DFT results

Within PBEsol, the (100) surface of Sc2AlN3 (space group Cmc21) (16.0 Å film) is found to have an ionization energy of 2.75 eV. The (0001) surface plane of Fe$_3$Ni$_2$ (space group R$\bar{3}$m, #166) (4.0 Å slab) was studied in PBEsol, where its ⟨d$_{NN}$⟩ equals 2.308 Å, its slab thickness d between the centres of the outermost atoms equals 2.713 Å and its closest atom–atom distance equals 2.268 Å.